DFT results

1. InGaN2 (P3m1): DFT (LDA) (remark: without LO-TO splitting) maximum zone-center phonon frequency (no LO-TO splitting) 663 cm-1